DFT results

We ran r²SCAN on a Hf-on-In substitution next to a missing Ga atom in InGaZnO4 (space group P2/m) (Ga and Zn ordered in rows, charge -2, on the In site with 6 O at 2.15 to 2.21 Å, atom: Hf with 7 O at 1.97 to 2.41 Å, part of the defect) and found that its Bader charge of Hf (ground state) is 2.62 e.